Calculated properties

SrPbS2O8 in No. 164 | HSE06 hybrid DFT | density 4.147 g/cm³ | mean distance to the nearest neighbour 1.659 Å | lattice constant a 5.359 Å | lattice constant c 7.838 Å | mean distance from the Pb site to its 6 nearest neighbours 2.525 Å
ZrNbVN3 in No. 8 | r2SCAN meta-GGA | density 7.211 g/cm³ | mean distance to the nearest neighbour 2.140 Å | lattice constant a 7.589 Å | lattice constant b 2.960 Å | lattice constant c 5.835 Å | β of the conventional cell 103.2 °
MoPt2Ni in P4/mmm | r2SCAN meta-GGA | density 15.84 g/cm³ | mean distance to the nearest neighbour 2.720 Å | lattice constant a 3.846 Å | lattice constant c 3.861 Å | mean distance from the Pt site to its 12 nearest neighbours 2.723 Å
HfFe4Au in No. 216 | r2SCAN meta-GGA | density 11.88 g/cm³ | mean distance to the nearest neighbour 2.584 Å | lattice constant a 6.944 Å | mean distance from the Hf site to its 16 nearest neighbours 2.909 Å
Al3Co4Si4 in No. 217 | r2SCAN meta-GGA | density 4.662 g/cm³ | mean distance to the nearest neighbour 2.260 Å | lattice constant a 6.736 Å | mean distance from the Al site to its 8 nearest neighbours 2.769 Å
zinc-blende GaN, -2.4% (001) biaxial strain | r2SCAN meta-GGA | density 6.224 g/cm³ | mean distance to the nearest neighbour 1.937 Å | shortest distance from Ga to its first shell of neighbours 1.937 Å | longest distance from Ga to its first shell of neighbours 1.937 Å | strain normal to the (001) plane 2.510 %; vs experimental value: unstrained GaN (zincblende, F-43m): density = 6.095 g/cm³
zinc-blende BeS, -1% (110) biaxial strain | HSE06 hybrid DFT | density 2.424 g/cm³ | mean distance to the nearest neighbour 2.085 Å | shortest distance from S to its first shell of neighbours 2.085 Å | longest distance from S to its first shell of neighbours 2.097 Å | strain normal to the (110) plane 0.478 %; vs experimental value: unstrained BeS (cubic, F-43m): density = 2.36 g/cm³ (298 K)
Zr8CuRuRh2 in No. 139 | r2SCAN meta-GGA | density 7.915 g/cm³ | mean distance to the nearest neighbour 2.843 Å | lattice constant a 4.651 Å | lattice constant c 21.34 Å | mean distance from Ru to its 8 nearest neighbours 2.841 Å | mean distance from Cu to its 8 nearest neighbours 2.841 Å
RbAg3Se2 in P-3m1 | r2SCAN meta-GGA | density 5.001 g/cm³ | mean distance to the nearest neighbour 2.696 Å | lattice constant a 5.849 Å | lattice constant c 6.355 Å | mean distance from the Rb site to its 6 nearest neighbours 3.625 Å
Ga2S2Se in No. 109 | r2SCAN meta-GGA | density 3.768 g/cm³ | lattice constant a 6.899 Å | lattice constant c 10.47 Å | mean distance from Se to its 2 nearest neighbours 2.352 Å
BeZn3S2Se2 in No. 6 | HSE06 hybrid DFT | density 4.437 g/cm³ | mean distance to the nearest neighbour 2.282 Å | lattice constant a 6.310 Å | lattice constant b 3.819 Å | lattice constant c 6.637 Å | β of the conventional cell 90.07 °
CsAuO2 in No. 12 | HSE06 hybrid DFT | density 7.131 g/cm³ | mean distance to the nearest neighbour 2.280 Å | lattice constant a 8.740 Å | lattice constant b 3.169 Å | lattice constant c 7.590 Å | β of the conventional cell 126.7 °